{"compound": "VTe2", "space_group": "P-3m1", "method": "r2SCAN+rVV10", "wavenumber of the lowest-lying optical phonon at the Brillouin zone centre (negative if imaginary) [1/cm]": 103.0}
{"compound": "NbTa₂VC₄", "space_group": "Cmmm, No. 65", "method": "PET-MAD-S 1.6 (machine-learned potential)", "wavenumber of the lowest-lying optical phonon at the Brillouin zone centre (negative if imaginary) [1/cm]": 58.30}
{"compound": "ordered In₀.₂₅Al₀.₇₅As", "space_group": "Pmm2, No. 25", "system": "lattice parameters set to InAl₃P₄ values", "method": "GGA-PBEsol", "wavenumber of the lowest-lying optical phonon at the Brillouin zone centre (negative if imaginary) [1/cm]": 40.87}
{"compound": "InScYMg", "space_group": "F-43m, No. 216", "method": "PET-OMAD-S (machine-learned potential)", "wavenumber of the lowest-lying optical phonon at the Brillouin zone centre (negative if imaginary) [1/cm]": 139.2}
{"compound": "GaZn₂Sr", "space_group": "R-3m, No. 166", "method": "GGA-PBEsol", "wavenumber of the lowest-lying optical phonon at the Brillouin zone centre (negative if imaginary) [1/cm]": 34.08}
{"compound": "Zn₂Cd₂MgS₅", "space_group": "Imm2, No. 44", "system": "biaxially strained by +1% in the (001) plane", "method": "GGA-PBEsol", "wavenumber of the lowest-lying optical phonon at the Brillouin zone centre (negative if imaginary) [1/cm]": 44.23}
{"compound": "LiSrAs", "space_group": "P4/nmm", "method": "SOGGA", "wavenumber of the lowest-lying optical phonon at the Brillouin zone centre (negative if imaginary) [1/cm]": 91.94}
{"compound": "potassium hexafluoronickelate(IV)", "space_group": "Fm-3m, No. 225", "method": "r²SCAN", "wavenumber of the lowest-lying optical phonon at the Brillouin zone centre (negative if imaginary) [1/cm]": 86.68}